Computed values

NaOsF6 (R-3m) was studied in DFT (PBEsol), where its magnetic moment equals 0.38 μB per atom.
the barium chromium oxide Ba2CrO4 (I4/mmm, tetragonal) (on the lattice of Ba2MoO4) was studied in PBEsol+SOC, where its magnetic moment equals 0.29 μB per atom.
Within DFT (r2SCAN), the zirconium titanium lead oxide Zr3TiPb2O4 (Amm2, orthorhombic) is found to have a magnetic moment of 0.18 μB per atom.
Within HSE03, AgCoZnGa intermetallic (F-43m, cubic) is found to have a magnetic moment of 0.45 μB per atom.